DFT results

At the LDA level, Sn2Au5Ag [Pm, No. 6] shows a cell volume per atom of 18 A^3/atom.